Simulation summary

At the r²SCAN level, the Be-Cl pair (BeSi–ClC) in 4H-silicon carbide (4H polytype, charge +1, on the C site with 4 Si at 1.89 Å and the Si site with 4 C at 1.89 to 1.90 Å) (remark: such values missed their lab check) shows an initial-state Si 2p core-level binding-energy shift relative to the perfect crystal, averaged over 2 atoms 3.5 Å from the defect center of -0.01 eV, an initial-state Si 2p core-level binding-energy shift relative to the perfect crystal, averaged over 2 atoms 3.7 Å from the defect center of -0.01 eV and an initial-state C 1s core-level binding-energy shift relative to the perfect crystal, averaged over 3 atoms 4.1 Å from the defect center of 0.74 eV.